Compound & System & Method & Shortest Mg-Al distance from the solute [Å] & Bader charge of the Mg solute [e] & Voronoi volume of the Mg solute [Å³] \\
\hline
fcc Al Σ3(111)[1$\bar{1}$0] symmetrical tilt grain boundary with Mg solute & most stable site, one solute atom per 0.83 nm² & r²SCAN & 2.85 & 1.55 & 16.6 \\